Calculated properties

Formula & Symmetry & Case & Method & Remark & Result \\
\hline
monoclinic HfO$_{2}$ & P2$_{1}$/c & interstitial K & r2SCAN with HSE06 band edges & further charges may be stable & FWHM at 300 K of the luminescence from hole capture by a centre of charge 0 0.52 eV \\
CaGeO$_{3}$ & I4$_{1}$/a & missing O atom, 16f lattice site located at 0.07, 0.33, 0.03 & r2SCAN with HSE06 band edges & further charges may be stable & FWHM at 300 K of the luminescence from hole capture by a centre of charge 0 0.66 eV \\
wurtzite AlN & P6$_{3}$mc & interstitial O & HSE06 & - & emission FWHM at 300 K for electron capture in charge state +1 0.80 eV \\
wolframite-type ScNbO4 & P2/c & Zr on Sc's site & HSE06 & further charges may be stable & FWHM at 300 K of the luminescence from hole capture by a centre of charge 0 0.68 eV \\
rutile (TiO$_{2}$) & - & Rh incorporated on the Ti sublattice & DD-RSH-CAM & further charges may be stable & emission FWHM at 300 K for electron capture in charge state 0 0.63 eV \\
cubic In$_{2}$Ge$_{2}$O$_{7}$ & - & N incorporated on the O sublattice, 8a position with (x, y, z) = (0.12, 0.12, 0.12) & r2SCAN with HSE06 band edges & further charges may be stable & emission FWHM at 300 K for electron capture in charge state 0 0.64 eV \\
Ca$_{5}$Si$_{2}$N$_{6}$ & C2/m & missing N atom, 4i Wyckoff site with reduced coordinates (0.36, 0, 0.07) & r2SCAN with HSE06 band edges & further charges may be stable & FWHM at 300 K of the luminescence from hole capture by a centre of charge -1 0.56 eV \\
alpha-Al$_{2}$O$_{3}$ & R-3c & Na incorporated on the Al sublattice & HSE06 & further charges may be stable & emission FWHM at 300 K for electron capture in charge state -1 0.89 eV \\
defect chalcopyrite ZnGa2Se4 & I-4 & Zn on Ga's site, site 2b at 0 0 0.5 & r2SCAN with HSE06 band edges & further charges may be stable & emission FWHM at 300 K for electron capture in charge state 0 0.33 eV \\
LaSbO$_{4}$ & P2$_{1}$/c & Si incorporated on the Sb sublattice & r2SCAN with HSE06 band edges & further charges may be stable & emission FWHM at 300 K for electron capture in charge state 0 0.85 eV \\
zinc-blende ZnS & F-43m & Ge incorporated on the S sublattice & HSE06 & - & FWHM at 300 K of the luminescence from hole capture by a centre of charge -1 0.39 eV \\
orthorhombic perovskite ScAlO$_{3}$ & - & N incorporated on the O sublattice, Wyckoff 8d, x = 0.19, y = 0.56, z = 0.69 & r2SCAN with HSE06 band edges & further charges may be stable & emission FWHM at 300 K for electron capture in charge state 0 0.74 eV \\
ordered ZnSiAs$_{1.5}$P$_{0.5}$ & C2 & missing P atom & r2SCAN with HSE06 band edges & further charges may be stable & emission FWHM at 300 K for electron capture in charge state +1 0.23 eV \\
2H-WS2 & P63/mmc & Ge on S's site & HSE06 & - & FWHM at 300 K of the luminescence from hole capture by a centre of charge -2 0.21 eV \\
beta-Si$_{3}$N$_{4}$ & - & Zn incorporated on the Si sublattice & r2SCAN with HSE06 band edges & further charges may be stable & emission FWHM at 300 K for electron capture in charge state -1 0.65 eV \\
wolframite-type MgMoO$_{4}$ & - & Cl incorporated on the O sublattice, on the 4g position, fractional coordinates 0.28, 0.39, 0.06 & r2SCAN with HSE06 band edges & further charges may be stable & FWHM at 300 K of the luminescence from hole capture by a centre of charge 0 0.62 eV \\
Sr$_{2}$Ti$_{3}$O$_{8}$ & C2/m & Cr incorporated on the Ti sublattice, Wyckoff site 4h, x = 0, y = 0.27, z = 0.5 & r2SCAN with HSE06 band edges & - & FWHM at 300 K of the luminescence from hole capture by a centre of charge -1 0.68 eV \\
MgZn$_{2}$(AsO$_{4}$)$_{2}$ & P2$_{1}$/c & Li incorporated on the Zn sublattice & r2SCAN with HSE06 band edges & further charges may be stable & emission FWHM at 300 K for electron capture in charge state 0 0.73 eV \\
Sr$_{2}$ZnS$_{3}$ & Pnma & Li incorporated on the Zn sublattice & r2SCAN with HSE06 band edges & - & emission FWHM at 300 K for electron capture in charge state 0 0.46 eV \\
Lu$_{2}$WO$_{6}$ & P2/c & interstitial H & r2SCAN with HSE06 band edges & - & FWHM at 300 K of the luminescence from hole capture by a centre of charge 0 0.65 eV \\
Ca3WO6 & R-3 & Li on Ca's site & r2SCAN with HSE06 band edges & - & emission FWHM at 300 K for electron capture in charge state 0 0.75 eV \\
K$_{2}$ThSeS$_{2}$ & C2/m & missing K atom, 2a position with (x, y, z) = (0, 0, 0) & r2SCAN+rVV10 with HSE06 band edges & further charges may be stable & emission FWHM at 300 K for electron capture in charge state 0 0.44 eV \\
2H-GaS & - & Cl incorporated on the S sublattice & r2SCAN+rVV10 with HSE06 band edges & - & FWHM at 300 K of the luminescence from hole capture by a centre of charge 0 0.43 eV \\
Mg$_{2}$ZnSeS$_{2}$ & Cmc2$_{1}$ & Li incorporated on the Zn sublattice & r2SCAN with HSE06 band edges & further charges may be stable & emission FWHM at 300 K for electron capture in charge state 0 0.48 eV \\
Bi2GeO5 & Cmc21 & O vacancy, site 8b at 0.25 0.01 0.72 & r2SCAN with HSE06 band edges & further charges may be stable & FWHM at 300 K of the luminescence from hole capture by a centre of charge 0 0.55 eV \\
Y$_{6}$SeO$_{12}$ & R-3 & Ca incorporated on the Y sublattice & r2SCAN with HSE06 band edges & - & emission FWHM at 300 K for electron capture in charge state 0 0.66 eV \\
ZnSeO3 & Pnma & S on O's site, site 8d at 0.19 0.08 0.37 & r2SCAN with HSE06 band edges & further charges may be stable & emission FWHM at 300 K for electron capture in charge state +2 0.87 eV \\
PKU-5 (Al4B6O15) & - & Be on B's site, site 9b at 0.18 0.04 0.31 & r2SCAN with HSE06 band edges & further charges may be stable & emission FWHM at 300 K for electron capture in charge state 0 0.89 eV \\
Bi$_{3}$Al$_{5}$O$_{12}$ & Ia-3d & missing O atom & r2SCAN with HSE06 band edges & further charges may be stable & FWHM at 300 K of the luminescence from hole capture by a centre of charge 0 0.62 eV \\
ordered CuIn$_{0.5}$Al$_{0.5}$S$_{2}$ & I-4 & Co incorporated on the Cu sublattice, 2a position with (x, y, z) = (0, 0, 0) & r2SCAN with HSE06 band edges & further charges may be stable & FWHM at 300 K of the luminescence from hole capture by a centre of charge 0 0.25 eV \\
ordered LiTa$_{0.5}$Nb$_{0.5}$O$_{3}$ & R3 & Tm incorporated on the Li sublattice, 3a position with (x, y, z) = (0, 0, 0) & r2SCAN with HSE06 band edges & further charges may be stable & FWHM at 300 K of the luminescence from hole capture by a centre of charge +1 0.67 eV \\
CaFe2O4-type CaCo$_{2}$O$_{4}$ & - & Cl incorporated on the O sublattice, 4c position, (x, y, z) = (0.3, 0.25, 0.85) & r2SCAN with HSE06 band edges & further charges may be stable & FWHM at 300 K of the luminescence from hole capture by a centre of charge 0 0.33 eV \\